First-principles data

formula, case, theory, remark, result
"TiO2(001) (anatase, hydroxylated, terminal OH at 4.7 nm⁻²)", "surface O atom (bonded to Mo of the adsorbate; 3.0 Å above the adsorbate-free surface's top heavy atom) beside reacted MoF6 (split into F5MoO (with O from the slab, on Ti) and F (on Ti)), θ = 0.78 nm⁻²", r²SCAN on r²SCAN+rVV10 geometries, "the real surface's full reconstruction is left out; other products may be lower; less sure, as electrons probably drifted into a level that the hole pulls down", Bader charge of O with the core hole (hole charge included) -0.42 e
bixbyite In2O3, interstitial Co atom (Co(i)), DD-RSH-CAM, a lower state may be missing; this method missed its lab check on levels, emission linewidth at 300 K for electron capture by the +3 charge state 0.71 eV
gaseous ZnEtF, name: ethylfluorozinc, B2GP-PLYP-D3(BJ)//ωB97X-D3(BJ), -, VIE 10.54 eV
gaseous HfF(OH)2, name: fluorodihydroxohafnium, binary-encounter-Bethe (BEB) theory on Hartree-Fock orbitals with an ωB97M-V threshold, not checked against measurements; Hartree-Fock's electronic state may differ from DFT's, "σ_ion (total, electron impact, 8 eV) 0.156 Å²; σ_ion (total, electron impact, 10 eV) 0.517 Å²; σ_ion (total, electron impact, 12 eV) 0.819 Å²; σ_ion (total, electron impact, 15 eV) 1.36 Å²; σ_ion (total, electron impact, 20 eV) 2.84 Å²; σ_ion (total, electron impact, 30 eV) 5.30 Å²"
Si–N bond cleavage in the silicon nitride cluster model Si(NHSiH3)2F-NHSiH3 by HF with HCl in aqueous solution, "associative reaction path, 1 M etchant as a preformed complex, 3 added explicit waters", ωB97M-V/SMD//B3LYP-D4, this method missed its lab check; the change with temperature is unreliable; ωB97M-V's Si-N barriers are far below those from measured etch rates, "ΔG‡ at 80 °C (maximum rise in G from the reactants or any prior minimum) 45.4 kJ/mol; log10 k (Eyring, per bond, k in s⁻¹, 80 °C, 1 M preassociated etchant) 6.2"
low-density amorphous structure of InGaZnO4 at 5.24 grams per cubic centimetre, "Zn atom (neighbours O at 1.90, 1.95 and 2.06 Å; H at 1.64 Å; nearest metal Zn at 2.82 Å; 1.64 Å from the defect) at an O vacancy holding one H (charge 0; as H on metal; the missing O was bonded to 1 Ga and 2 Zn; nearest metals Ga at 1.8 Å, Zn at 1.9 Å, Zn at 2.1 Å, Zn at 2.8 Å and Zn at 3.8 Å)", LAK on r²SCAN geometries, not checked against measurements; a learned potential made the glass; it may ionize in a larger cell; the isotropic part lacks core polarization; this form is never the stable one in HSE06, a_iso(⁶⁷Zn) 36.4 MHz; principal value of A(⁶⁷Zn) with the smallest magnitude 32.6 MHz; intermediate-magnitude principal value of the ⁶⁷Zn hyperfine tensor 34.3 MHz; principal ⁶⁷Zn hyperfine coupling constant of largest magnitude 42.4 MHz
Si-terminated PtSi(011) slab (axes b < a < c) carrying adsorbed Si2H6, -, rev-vdW-DF2, -, ΔZPE_ads 0.01 eV; Bader charge on the adsorbate (net) -0.03 e; adsorption-induced work function shift Δφ for a surface area of 1.58 nm² per adsorbate -0.04 eV; highest-frequency harmonic mode of the adsorbate 2153 cm⁻¹
monoclinic HfO2(-111) hydroxylated to 2.3 bridged and 2.3 terminal OH groups/nm², "C atom (in C12H30HfN3; bonded to 2 H, N, C and Hf) of the adsorbed product of the step O-H* + Hf(NEt2)4 → O-Hf(NEt2)3* + HNEt2, θ = 0.76 nm⁻²", r²SCAN on r²SCAN+rVV10 geometries, the product may have lower forms, ground-state Bader charge of C 0.24 e; Bader charge of C with the core hole (hole charge included) -0.83 e; change in adsorbate Bader electron population from the ground state to the core-hole state (overestimates electron transfer) 0.18
α-cristobalite SiO2(101) terminated by 4.9 non-geminal single silanol groups per nm², "reaction O-H* + SiMe2(NMe2)2 → O-SiMe2(NMe2)* + HNMe2 (first ligand exchange), A = 1.63 nm² per surface cell", r²SCAN+rVV10, this method missed its lab check on barriers; a higher saddle may lie on the way; includes a rearrangement after desorption, "ΔE‡_overall, largest rise from any state to a subsequent one, desorption step included 0.52 eV"
aqueous C10H13N2O8³⁻, "singlet, protonated at amine N; ligand, in any protonation state: ethylenediaminetetraacetate", B3LYP-D4/C-PCM with no outer waters, -, highest ν_harm 3289 cm⁻¹
amorphous indium gallium oxide with an atomic In:Ga ratio of 1:1, "O atom (bonded to 2 In and 2 Ga; 3.60 Å from the defect) at an O vacancy (charge +2; the missing O was bonded to 1 In and 2 Ga; nearest metals Ga at 1.8 Å, In at 2.3 Å, Ga at 2.7 Å, Ga at 2.8 Å and In at 3.2 Å)", LAK on r²SCAN geometries, such values missed their lab check; a learned potential made the glass; includes a lasting rearrangement of the glass, ¹⁷O quadrupolar coupling constant C_Q 2.36 MHz
reaction Al(iPr-amd)(CH3)* → Al(CH3)* + iPr-amd* on Al-terminated θ-CuAl2(001), "iPr-amd: N,N'-diisopropylacetamidinate", harmonic transition-state theory on RPBE//rev-vdW-DF2, the saddle has no imaginary mode on a rigid slab, "200 °C forward rate constant, log10(k/s⁻¹) 4.3; 300 °C forward rate constant, log10(k/s⁻¹) 5.8; 400 °C forward rate constant, log10(k/s⁻¹) 6.8; log₁₀(k_−1/s⁻¹), reverse step, per site with θ = 1 for each reacting adsorbate, T = 300 °C -2.5"
neutral C atom interacting with a neutral Mg atom in vacuum, "state: lowest found, energy reference: free atoms", scalar-relativistic LDA, not checked against measurements, interatomic potential energy U(r) at r = 0.7 Å 74.62 eV; interatomic potential energy U(r) at r = 0.8 Å 47.71 eV; interatomic potential energy U(r) at r = 0.9 Å 32.11 eV; interatomic potential energy U(r) at r = 1 Å 22.31 eV; interatomic potential energy U(r) at r = 1.1 Å 15.59 eV; interatomic potential energy U(r) at r = 1.2 Å 10.49 eV
RuF* → Ru* + F* on Ru(0001), -, rev-vdW-DF2, this method missed its lab check, "forward barrier E_a,fwd, referenced to the adsorbed reactant 1.11 eV"
bare W(110) surface, "reaction Mo(NMe2)4 → C8H23MoN4* + H* (by C-H scission; Mo(NMe2)4 = tetrakis(dimethylamido)molybdenum) at a full inhibitor layer of acetylacetone (enol) (bound by Hacac → C5H7O2* + ½ H2; 2.7 per nm²), 1.48 nm² slab cell, gas phase at 10 Pa", transition-state theory on optB88-vdW//r²SCAN+rVV10, not checked against measurements; with estimated vibrations, "Arrhenius activation energy referenced to the adsorbed state at 250 °C 1.73 eV; log k (base 10, k in s⁻¹) for the surface reaction from the adsorbed state at 250 °C -8.0; base-10 logarithm of the reactive sticking coefficient, 250 °C -19.2"
gas-phase dissociation BF3(PMe3) → BF3 + PMe3, -, r²SCAN-D4//ωB97X-D3(BJ), not checked against measurements, D_0 0.77 eV